formula; symmetry; functional; result
Cu₂TeI₆; No. 148; HSE06+D3; bulk modulus B 8 GPa
NbVRh₆; No. 187; DFT (r2SCAN); ΔE_f -0.48 eV atom⁻¹